Simulation summary

DFT-r2SCAN run on Fe2Rh2Pt5 intermetallic (space group Fmmm, No. 69) finished: density of states at the Fermi level = 0.69 per eV per atom
r²SCAN+rVV10 run on La4C2Br5 (space group Immm, No. 71) finished: density of states at the Fermi level = 0.18 per eV per atom
DFT-r2SCAN run on LaMgAl (space group P-62m) finished: density of states at the Fermi level = 0.25 per eV per atom
r²SCAN+rVV10 run on Ba2RuZnN (space group P4/mmm) finished: density of states at the Fermi level = 0.51 per eV per atom